First-principles data

PBEsol gives MgCdZn$_{2}$O$_{4}$ (P3m1, no. 156) a lattice constant a of 3.305 Å and a lattice constant c of 10.84 Å.
PET-OMat-S (machine-learned potential) predicts that a (11-20)-oriented Sn$_{2}$PbSeTe$_{2}$ surface (P3m1, no. 156) (4.4 Å film) has a surface energy of 0.15 J/m².
rev-vdW-DF2 gives a (110)-oriented MnFePtNi surface (P4mm, no. 99) (11.4 Å film) a net magnetic moment of 1.87 μB per atom.
LDA predicts that the (110) surface of thortveitite (Sc2Si2O7) (C2/m) (10.1 Å film) has a mean distance to the nearest neighbour of 1.702 Å, a distance between the film's outermost nuclei of 9.187 Å and a shortest distance between two atoms of 1.611 Å.
PBE predicts that a free-standing 2D crystal of InTe has an ionization potential of 5.40 eV.
LAK gives a neutral missing Zn atom (site 2 of 2) in MgZn$_{4}$O$_{5}$ (Imm2, no. 44) (30-atom cell) a net spin moment of the cell of 2 μB and a largest spin moment on one atom of 0.304 μB.
PBEsol predicts that Ga2TaNbO8 (I-42d) has a formation energy of -2.38 eV per atom.
PBEsol gives Na$_{3}$AgF$_{4}$ (Pm-3m, no. 221) an energy of mixing from AgF and NaF in the Fm-3m structure of 16.16 meV/atom.